DFT results

Task: estimate the PET-OMAD-S (machine-learned potential) result for K₂AgAs (No. 63).
Answer: heat of formation -0.37 eV atom⁻¹

Q: What does r²SCAN give for HfTa₃Se₅O₃ (No. 25) (remark: doubtful: it includes the strain energy of another functional's geometry)?
A: The heat of formation is -1.59 eV atom⁻¹.